Q: What does MACE-MPA-0 (machine-learned potential) give for PtSrTeO$_6$ in P312, #149?
A: The atomic volume is 14.8 Å3/atom.

Task: estimate the PBEsol result for RbCdIrBr4Cl2 in C2 (+3.6% biaxial strain in the (100) plane).
Answer: atomic volume 33.0 Å3/atom

Q: What does PBEsol give for BaLiP in P$\bar{6}$m2, #187?
A: The atomic volume is 24.4 Å3/atom.

Q: What does PET-MAD-S 1.6 (machine-learned potential) give for TiHf$_2$Ba$_3$P$_6$ in C2/m, #12?
A: The atomic volume is 24.0 Å3/atom.